We ran PBEsol+DMFT on rhombohedral Hf2FeZn3 (R-3m) and found that its largest local d moment surviving at long times in the paramagnet is 0.605 Bohr magnetons, its largest unscreened (instantaneous) d-shell local moment is 1.895 Bohr magnetons and its quasiparticle mass enhancement 1/Z is 1.258.
We ran PBEsol on Ca3GeO5 (P-43m) and found that its B_0 is 103 GPa.
We ran HSE06 on tetragonal RhPdZnAl (P4mm) (ε_[110] = +3%, uniaxial) and found that its calculated E_g is 0.00 eV.
We ran r2SCAN+D3(BJ) on triclinic AsCl2Br (P1) (pressurized to 6 GPa) and found that its frequency of the lowest Γ-point optical mode (negative values denote imaginary frequencies) is 76.00 cm^-1.
We ran HSE06 on orthorhombic Mg2Zn2STe3 (Pmm2) and found that its calculated E_g^dir is 2.133 eV.
When In3Ga (Pm-3m) is calculated with SCAN, the volume is 24.1 Å³/atom.
We ran PBEsol on trigonal MgBeAsH (P3m1) and found that its volume is 12.7 Å³/atom.
When trigonal La3TlZn2 (P-3m1) is calculated with LDA (remark: doubtful: it includes the strain energy of another functional's geometry), the ΔH_f is -0.31 eV per atom.
When monoclinic Cs2MoO2S2 (C2/c) (-1.2% (001) biaxial strain) is calculated with MACE-MPA-0 (machine-learned potential), the strain energy is 0.638 meV atom⁻¹ and the mean biaxial stress (tension positive) is -0.296 GPa.
We ran r²SCAN on monoclinic CsKAg2ZrS4 (P2) and found that its frequency of the lowest Γ-point optical mode (negative values denote imaginary frequencies) is 22.39 cm^-1, its average high-frequency dielectric constant is 4.300 and its orientationally averaged refractive index in the long-wavelength limit is 2.074.
We ran r²SCAN on monoclinic SnSi7Ge2 (Cm) and found that its mean Ge–neighbor distance (4 nearest neighbors) is 2.414 Å and its mean Si–neighbor distance (4 nearest neighbors) is 2.408 Å.
When trigonal HfZrTiTe6 (P3m1) is calculated with HSE06+D3(BJ), the volume is 26.7 Å³/atom.
We ran HSE06 on monoclinic MnWPt10 (C2/m) (remark: not the ground state) and found that its spin polarization P close to the Fermi level is -10.64 % and its highest spin magnetic moment among all atomic sites is 4.404 Bohr magnetons.
We ran r2SCAN+D3(BJ) on orthorhombic Ga2S3 (Cmc21) and found that its ΔH_f is -0.83 eV per atom. Experimentally, Ga2S3 (Cc) has a formation enthalpy of -122.8 kcal/mol (298 K).
When monoclinic Sb3AlSe2S2Te2 (Cm) is calculated with PET-OMat-S+D3(BJ) (machine-learned potential), the B_0 is 28 GPa.
When InGaAl2P2Sb2 (P2) (+2.4% biaxial strain in the (001) plane) is calculated with PBEsol (remark: without LO-TO splitting), the maximum zone-center phonon frequency (no LO-TO splitting) is 363 cm^-1.